{"formula": "cubic intermetallic TaRhCoZn", "sg": "F-43m", "case": "+3.6% (110) biaxial strain", "xc": "r²SCAN", "density of states within about 0.2 eV of the Fermi level [states/eV per atom]": 0.396, "mean Fermi velocity [10⁵ m/s]": 3.107, "spin polarisation near the Fermi level [%]": 81.87, "largest spin moment on one atom [μB]": 1.327}